DFT results

crystal & system & functional & remark & binding energy (positive if bound) relative to 2 separate atoms of interstitial H 6.9 Å into the amorphous HfO2 (Fermi level at the CBM of Si) [eV] \\
\hline
an O vacancy with added 2 H near the interface of HfO2 on Si(001) & 6.5 Å into the amorphous HfO2 from interface 1, the upper (001) face of Si against HfO2 & r2SCAN & one site in one model; not checked against measurements & 1.59 \\